{"compound": "HfNb3O6", "space_group": "R-3", "system": "Hf vacancy, in the growth that favours it most", "method": "r²SCAN with HSE06 band edges", "defect formation enthalpy with the Fermi energy at midgap [eV]": 4.45}